Calculated properties

formula, space group, case, method, result
K7LiTe, P-6m2, -, PBEsol, intrinsic resistivity at 300 K 12.3 micro-ohm cm
orthorhombic MgGeAsP, I2_12_12_1, "wavelength: 470, thickness: 500, diameter: 20, bias: 1.2, gap: HSE06, bands: semilocal", "HSE06, with r²SCAN's spin-orbit correction", calculated photodiode band gap 1.93 eV
tetragonal MgNi3O4, P4/mmm, -, r²SCAN+U, total magnetic moment per atom 0.00 μB/atom
hexagonal Na6MnO4, P6_3mc, -, r²SCAN, atomic volume 13.4 Å³ per atom